We ran r2SCAN ΔSCF on r2SCAN+rVV10 geometries on a Cl atom (in Cl3Si; bonded to Si, and to Zr of the surface; one of 2 alike) of reacted SiCl4 (split into Cl3Si (on O and Zr) and Cl (on Zr)) on bare, unpassivated (-111) surface of the monoclinic polymorph of ZrO2 (coverage 0.75 per nm²) (remark: not checked against measurements; other products may be lower) and found that its Cl 2p3/2 core-level shift with respect to Si-bound Cl in gaseous SiCl4 is -1.12 eV, its Cl 2p3/2 binding-energy shift excluding final-state relaxation, relative to Cl bound to Si in gaseous SiCl4 is 0.20 eV and its core-hole screening part of the Cl 2p3/2 CLS relative to Cl bonded to Si in an isolated SiCl4 molecule is -1.32 eV.

We ran HSE06 ΔSCF on r2SCAN+rVV10 geometries on a Cl atom (in Cl3Zr; bonded to Zr; one of 3 alike) of the adsorbed product of the step Si-H* + ZrCl4 → Si-ZrCl3* + HCl on Si(100)-(2×1), with one H on each dimer atom (coverage 0.85 per nm²) (remark: not checked against measurements; the product may have lower forms) and found that its Cl 2p3/2 core-level shift with respect to Zr-bound Cl in gaseous ZrCl4 is -1.80 eV.

We ran HSE06 ΔSCF on r2SCAN+rVV10 geometries on a Cl atom (in ClOS; bonded to S; accepting an H bond from O) of reacted SOCl2 (split into ClO2S (with O from the slab, on Hf) and Cl (on Hf)) on amorphous HfO2 with 6.7 OH per nm² (coverage 0.84 per nm²) (remark: not checked against measurements; one small patch, and a learned potential made the glass; other products may be lower) and found that its Cl 2p3/2 core-level shift with respect to S-bound Cl in gaseous SOCl2 is -3.57 eV.

When a Cl atom (in Cl3Si; bonded to Si, and to Ir of the surface) of reacted SiCl4 (split into Cl3Si (on Ir and O) and Cl (on Ir)) on 0.25 ML O(fcc)/Ir(111)-(2×2) (coverage 0.98 per nm²) is calculated with r2SCAN ΔSCF on r2SCAN+rVV10 geometries (remark: not checked against measurements; other products may be lower), the Cl 2p3/2 binding energy shift relative to Cl bonded to Si in gas-phase SiCl4 (work function of the adsorbate-free surface added) is -1.65 eV, the Cl 2p3/2 XPS shift due to initial-state effects, relative to Si-bound Cl in SiCl4 vapor, after adding the work function of the surface without adsorbate is 1.05 eV and the electronic relaxation part of the work-function-corrected chlorine 2p3/2 XPS shift vs. Cl attached to Si in SiCl4 vapour (Φ of the adsorbate-free surface added) is -2.70 eV.

When a Cl atom (bonded to Hf, and to Si of the surface; one of 2 alike) of intact adsorbed HfCl4 on bare CoSi2(111), ending in a Si-Co-Si trilayer (coverage 0.91 per nm²) is calculated with r2SCAN ΔSCF on r2SCAN+rVV10 geometries (remark: not checked against measurements; at best metastable, as a reacted form is lower), the Cl 2p3/2 binding energy shift relative to Cl bonded to Hf in gas-phase HfCl4 (work function of the adsorbate-free surface added) is -2.05 eV, the Cl 2p3/2 XPS shift due to initial-state effects, relative to Hf-bound Cl in HfCl4 vapor, after adding the work function of the surface without adsorbate is 0.65 eV and the electronic relaxation part of the work-function-corrected chlorine 2p3/2 XPS shift vs. Cl attached to Hf in HfCl4 vapour (Φ of the adsorbate-free surface added) is -2.70 eV.

When a Cl atom (in Cl3H2MoN; bonded to Mo; accepting 2 H bonds from O) of the adsorbed product of the step O-MoCl4* + NH3 → O-MoCl3(NH2)* + HCl (earlier: MoCl5 binds at O-H and loses Cl as HCl) on low-cristobalite SiO2 (101) facet terminated by single silanols at 4.9/nm² (coverage 0.61 per nm²) is calculated with r2SCAN ΔSCF on r2SCAN+rVV10 geometries (remark: not checked against measurements; the product may have lower forms), the Cl 2p3/2 core-level shift with respect to H-bound Cl in gaseous HCl is -2.85 eV, the Cl 2p3/2 binding-energy shift excluding final-state relaxation, relative to Cl bound to H in gaseous HCl is -0.43 eV and the core-hole screening part of the Cl 2p3/2 CLS relative to Cl bonded to H in an isolated HCl molecule is -2.42 eV.

When a Cl atom (bonded to Mo, and to Ru of the surface) of intact adsorbed MoOCl4 on O-precovered Ru(0001) (0.25 ML, hcp sites, 2×2) (coverage 0.99 per nm²) is calculated with PBEsol ΔSCF on r2SCAN+rVV10 geometries (remark: not checked against measurements; at best metastable, as a reacted form is lower), the Cl 2p3/2 binding energy shift relative to Cl bonded to Mo in gas-phase MoOCl4 (work function of the adsorbate-free surface added) is -2.47 eV.

We ran RPBE ΔSCF on r2SCAN+rVV10 geometries on a Cl atom (bonded to 3 Cu of the surface) of reacted SiCl4 (split into Cl3Si (on Cu) and Cl (on Cu)) on clean Cu(111) (coverage 1.14 per nm²) (remark: not checked against measurements; other products may be lower) and found that its Cl 2p3/2 binding energy shift relative to Cl bonded to Si in gas-phase SiCl4 (work function of the adsorbate-free surface added) is -3.62 eV.

When a Cl atom (bonded to Si, and to Al of the surface; one of 2 alike) of intact adsorbed Si2Cl6 on bare alpha-Al2O3 (0001) (coverage 0.73 per nm²) is calculated with PBEsol ΔSCF on r2SCAN+rVV10 geometries (remark: not checked against measurements; at best metastable, as a reacted form is lower), the Cl 2p3/2 core-level shift with respect to Si-bound Cl in gaseous Si2Cl6 is 0.09 eV.

When a Cl atom (bonded to Si, and to Mo of the surface; one of 4 alike) of intact adsorbed Si2Cl6 on clean Mo(110) (coverage 0.89 per nm²) is calculated with r2SCAN ΔSCF on r2SCAN+rVV10 geometries (remark: not checked against measurements; at best metastable, as a reacted form is lower), the Cl 2p3/2 binding energy shift relative to Cl bonded to Si in gas-phase Si2Cl6 (work function of the adsorbate-free surface added) is -1.21 eV, the Cl 2p3/2 XPS shift due to initial-state effects, relative to Si-bound Cl in Si2Cl6 vapor, after adding the work function of the surface without adsorbate is 1.50 eV and the electronic relaxation part of the work-function-corrected chlorine 2p3/2 XPS shift vs. Cl attached to Si in Si2Cl6 vapour (Φ of the adsorbate-free surface added) is -2.71 eV.

We ran r2SCAN ΔSCF on r2SCAN+rVV10 geometries on a Cl atom (in AlCl3; bonded to Al, and to Ti of the surface; one of 3 alike) of reacted AlCl3 (inserted into a surface bond) on bare C54-TiSi2(001) (coverage 0.64 per nm²) (remark: not checked against measurements; the thin slab distorts; the surface is metastable, as it has a lower form; other products may be lower) and found that its Cl 2p3/2 binding energy shift relative to Cl bonded to Al in gas-phase AlCl3 (work function of the adsorbate-free surface added) is -3.33 eV, its Cl 2p3/2 XPS shift due to initial-state effects, relative to Al-bound Cl in AlCl3 vapor, after adding the work function of the surface without adsorbate is -0.56 eV and its electronic relaxation part of the work-function-corrected chlorine 2p3/2 XPS shift vs. Cl attached to Al in AlCl3 vapour (Φ of the adsorbate-free surface added) is -2.77 eV.

When a Cl atom (bonded to Ga of the surface; accepting an H bond from O) of reacted TaCl5 (split into Cl4Ta (on In and O) and Cl (on Ga)) on a-InGaZnO4 (6.9 OH/nm²) (coverage 0.86 per nm²) is calculated with PBEsol ΔSCF on r2SCAN+rVV10 geometries (remark: not checked against measurements; one small patch, and a learned potential made the glass; the surface is metastable, as it has a lower form; other products may be lower), the Cl 2p3/2 XPS chemical shift from gas-phase TaCl5 (reference averaged over its chemically distinct Cl atoms bonded to Ta) is -3.06 eV.

When a Cl atom (in Cl5Si2; bonded to Si; one of 5 alike) of reacted Si2Cl6 (split into Cl5H2NSi2 (with NH2 from the slab, with no bond to the surface) and Cl (on Al)) on AlN(0001), with NH2 on three in four of the top Al atoms and NH3 on the rest (coverage 1.00 per nm²) is calculated with PBEsol ΔSCF on r2SCAN+rVV10 geometries (remark: not checked against measurements; the slab has an unscreened polarization field; other products may be lower), the Cl 2p3/2 core-level shift with respect to Si-bound Cl in gaseous Si2Cl6 is -1.89 eV.

We ran PBEsol ΔSCF on r2SCAN+rVV10 geometries on a Cl atom (bonded to Al and 2 Ru of the surface; one of 2 alike) of reacted PCl3 (split into P (on Al and Ru) and 3 × Cl (on Al and Ru)) on pristine RuAl(110) (coverage 1.00 per nm²) (remark: not checked against measurements; other products may be lower) and found that its Cl 2p3/2 binding energy shift relative to Cl bonded to P in gas-phase PCl3 (work function of the adsorbate-free surface added) is -2.66 eV.

We ran HSE06 ΔSCF on r2SCAN+rVV10 geometries on a Cl atom (bonded to Ti of the surface) of the adsorbed product of the step HfCl4 → HfCl3* + Cl* on clean anatase-TiO2(101) slab (coverage 0.86 per nm²) (remark: not checked against measurements; the product may have lower forms) and found that its Cl 2p3/2 core-level shift with respect to Hf-bound Cl in gaseous HfCl4 is -2.96 eV.

When a Cl atom (in AlCl2; bonded to Al) of reacted AlMeCl2 (split into AlCl2 (on Ni and Si) and CH3 (on Si)) on clean NiSi(010) (Pnma setting, b the shortest axis) (coverage 0.89 per nm²) is calculated with RPBE ΔSCF on r2SCAN+rVV10 geometries (remark: not checked against measurements; the thin slab distorts; the surface is metastable, as it has a lower form; other products may be lower), the core-level Cl 2p3/2 binding-energy shift (relative to Cl bonded to Al in gaseous AlMeCl2, after adding the adsorbate-free surface's work function) is -2.82 eV.

When a Cl atom (in ClH4HfN2; bonded to Hf; accepting an H bond from N) of the adsorbed product of the step N-HfCl2(NH2)* + NH3 → N-HfCl(NH2)2* + HCl (earlier: HfCl4 binds at N-H and loses Cl as HCl, then NH3 replaces the grafted group's Cl with NH2, releasing HCl) on β-Si3N4(0001) surface with 6.0 NH2 and 6.0 NH groups per nm² (coverage 0.67 per nm²) is calculated with HSE06 ΔSCF on r2SCAN+rVV10 geometries (remark: not checked against measurements; the product may have lower forms), the Cl 2p3/2 core-level shift with respect to Hf-bound Cl in gaseous HfCl4 is -4.51 eV.

We ran r2SCAN ΔSCF on r2SCAN+rVV10 geometries on a Cl atom (bonded to 2 Ga of the surface) of the adsorbed product of the step HfCl4 → HfCl3* + Cl* on clean β-Ga2O3(010) surface (coverage 0.73 per nm²) (remark: not checked against measurements; the surface is metastable, as it has a lower form; the product may have lower forms) and found that its Cl 2p3/2 core-level shift with respect to Hf-bound Cl in gaseous HfCl4 is -0.74 eV, its Cl 2p3/2 binding-energy shift excluding final-state relaxation, relative to Cl bound to Hf in gaseous HfCl4 is 0.60 eV and its core-hole screening part of the Cl 2p3/2 CLS relative to Cl bonded to Hf in an isolated HfCl4 molecule is -1.34 eV.

When a Cl atom (bonded to 3 Rh of the surface) of the adsorbed product of the step MoCl5 → MoCl4* + Cl* on clean Rh(111) (coverage 1.01 per nm²) is calculated with RPBE ΔSCF on r2SCAN+rVV10 geometries (remark: not checked against measurements; the product may have lower forms), the Cl 2p3/2 binding energy shift relative to Cl bonded to H in gas-phase HCl (work function of the adsorbate-free surface added) is -3.84 eV.

When a Cl atom (bonded to Al of the surface; one of 2 alike) of reacted SnCl4 (split into Cl3Sn (on Al and Ni) and Cl (on Al and Ni)) on pristine NiAl(110) (coverage 1.08 per nm²) is calculated with PBEsol ΔSCF on r2SCAN+rVV10 geometries (remark: not checked against measurements; other products may be lower), the Cl 2p3/2 binding energy shift relative to Cl bonded to Sn in gas-phase SnCl4 (work function of the adsorbate-free surface added) is -3.26 eV.

When a Cl atom (bonded to 3 Ta of the surface; Cl-surface Ta 2.52 to 2.63 Å; one of 2 alike) of reacted AlCl3 (split into Al (on Ta) and 3 × Cl (on Ta)) on bare Ta(110) (coverage 0.81 per nm²) is calculated with RPBE ΔSCF on r2SCAN+rVV10 geometries (remark: not checked against measurements; other products may be lower), the Cl 2p3/2 binding energy shift relative to Cl bonded to Al in gas-phase AlCl3 (work function of the adsorbate-free surface added) is -2.14 eV.

When a Cl atom (bonded to Al of the surface) of the adsorbed product of the step MoCl5 → MoCl4* + Cl* on clean Al(111) (coverage 0.91 per nm²) is calculated with r2SCAN ΔSCF on r2SCAN+rVV10 geometries (remark: not checked against measurements; the product may have lower forms), the Cl 2p3/2 binding energy shift relative to Cl bonded to H in gas-phase HCl (work function of the adsorbate-free surface added) is -5.34 eV, the Cl 2p3/2 XPS shift due to initial-state effects, relative to H-bound Cl in HCl vapor, after adding the work function of the surface without adsorbate is -1.57 eV and the electronic relaxation part of the work-function-corrected chlorine 2p3/2 XPS shift vs. Cl attached to H in HCl vapour (Φ of the adsorbate-free surface added) is -3.77 eV.

We ran PBEsol ΔSCF on r2SCAN+rVV10 geometries on a Cl atom (bonded to 3 W of the surface; one of 4 alike) of the adsorbed product of the step MoCl3* → MoCl2* + Cl* (earlier: MoCl5 dissociates at its bond to Cl, then the fragment gives Cl to the face) on clean W(110) (coverage 0.88 per nm²) (remark: not checked against measurements; one Cl had left the Mo atom beforehand, which the equation doesn't show; the product may have lower forms) and found that its Cl 2p3/2 binding energy shift relative to Cl bonded to H in gas-phase HCl (work function of the adsorbate-free surface added) is -2.95 eV.

We ran PBEsol ΔSCF on r2SCAN+rVV10 geometries on a Cl atom (bonded to Al, and to Ta of the surface; one of 2 alike) of intact adsorbed AlCl3 on bare cubic TaN(100), distorted (coverage 0.65 per nm²) (remark: not checked against measurements; the thin slab distorts; the surface is metastable, as it has a lower form; the slab is probably too thin, so it may be 0.4 eV off) and found that its Cl 2p3/2 binding energy shift relative to Cl bonded to Al in gas-phase AlCl3 (work function of the adsorbate-free surface added) is -2.56 eV.